* non-crystalline In–Ga–Zn oxide with [In]:[Ga]:[Zn] = 1:2:1, Ga atom (neighbours O at 1.81, 1.84 and 1.85 Å; H at 1.74 Å; nearest metal In at 3.04 Å; 1.74 Å from the defect) at an O vacancy holding one H (charge +1; as H on metal; the missing O was bonded to 1 In and 2 Ga; nearest metals Ga at 1.9 Å, In at 2.0 Å, Ga at 2.9 Å, In at 3.1 Å and Zn at 3.3 Å): HSE06 on r2SCAN geometries (remark: such values missed their lab check; a learned potential made the glass; includes a lasting rearrangement of the glass) ⁷¹Ga QCC (C_Q) 29.9 MHz, EFG tensor asymmetry 0.52
* monoclinic HfO2 [P21/c], interstitial N next to interstitial N, charge -2, at a 3-fold site of O, C1 symmetry: PBEsol at r2SCAN's lattice N-N bond distance at the defect site 1.243 Å
* the reaction W(CH3)F5* + H* → WF5* + CH4* on W(110): optB88-vdW//rev-vdW-DF2 (remark: the same calculation in rev-vdW-DF2 missed its lab check; only an estimate, as no saddle converged) energy barrier measured from the isolated adsorbed reactants 0.09 eV
* InGaZnO4 in the amorphous phase, In atom (bonded to 5 O and 1 H; to 6 O without the defect; 2.07 Å from the defect) at an O vacancy holding one H (charge +1; as H on metal; the missing O was bonded to 1 In and 3 Zn; nearest metals Zn at 1.8 Å, Zn at 2.0 Å, In at 2.2 Å, Zn at 2.6 Å and Ga at 3.3 Å): DFT-r2SCAN (remark: not checked against measurements; a learned potential made the glass; without the cell's charged background, about 0.2 eV higher per unit of positive charge; with the core hole its sign may differ) ΔEB(In 1s, initial state) with respect to the pristine-film In average 0.37 eV, change in the atom's initial-state In 1s binding energy on introducing the defect 0.48 eV